Calculated properties

| Compound | Space group | Case | Method | Remark | Result | experiment |
|---|---|---|---|---|---|---|
| orthorhombic CuLi₂S₂ | Pmm2, orthorhombic | - | PBE | - | average DOS within approximately ±0.4 eV of the Fermi level 0.534 states/eV per atom | - |
| trigonal AlGaInAs₃(11-20) slab | P3m1, trigonal | thickness t = 8.2 Å | HSE06@PBE | - | calculated VBM–CBM gap 1.71 eV | - |
| ilmenite-type SnZnO₃ | - | - | PBE+D3(BJ) | - | volume 11.6 Å³/atom | - |
| trigonal ordered Mg₀.₅Zn₀.₅O(11-20) slab | P3m1, trigonal | thickness t = 9.8 Å | r2SCAN | - | E_vac − E_CBM 3.36 eV | - |
| In3P2Sb | P3m1 | under +2% of biaxial strain in the (0001) plane ({111} on the underlying cubic axes) | PBEsol | - | unit-cell parameter a 4.378 Å; c-axis length 10.48 Å | - |
| triclinic InSbTe₃ | P-1, triclinic | - | PBE | - | average DOS within approximately ±0.4 eV of the Fermi level 0.381 states/eV per atom | - |
| tetragonal SnNiAg₂ | P4/nmm, tetragonal | Cd_Ag (13-fold site), dopant: Cd, 6.25% | LDA | - | average DOS within approximately ±0.4 eV of the Fermi level 0.457 states/eV per atom | - |
| ZnWO4 | P2/c | (001) surface, 5.0 Å film | PBEsol | doubtful: it includes the strain energy of another functional's geometry | specific surface energy 0.80 J m⁻² | - |
| rhombohedral CrSiTe₃ | R-3, rhombohedral | free-standing 2D crystal, layer count 1 | rev-vdW-DF2 | - | ionization potential 5.13 eV | - |
| monoclinic Sn₅CdO₆ | Pm, monoclinic | free-standing 2D crystal, layer count 1 | LDA | doubtful | ionization potential 5.06 eV | - |
| rhombohedral SnCdTe₃ | R3m, rhombohedral | - | PBE | - | volume 30.9 Å³/atom | - |
| TaMo2ReS8 | Pmm2 | - | PBE+D3(BJ) | - | calculated widest gap in the density of states around E_F 0.544 eV; calculated E_gap (HOMO-LUMO) 0.544 eV | - |
| orthorhombic SnInAg(010) slab | Amm2, orthorhombic | thickness t = 6.9 Å | r2SCAN | doubtful | average DOS within approximately ±0.2 eV of the Fermi level 0.344 states/eV per atom | - |
| cubic PtK₂Br₆(111) slab | Fm-3m, cubic | thickness t = 18.3 Å | PBE | - | ionization potential 6.25 eV | - |
| rock-salt InP | Fm-3m | (001) surface, 16.4 Å film | LDA (VWN) | doubtful: it includes the strain energy of another functional's geometry | specific surface energy 0.59 J m⁻² | InP (F-43m): surface energy 0.86 J/m² ((110) face, fracture surface energy) |
| monoclinic ordered Ta₀.₃₇₅Nb₀.₆₂₅N | Pm, monoclinic | Pb_Nb (site 5 of 5), dopant: Pb, 10% | WC | - | average DOS within approximately ±0.4 eV of the Fermi level 0.225 states/eV per atom | - |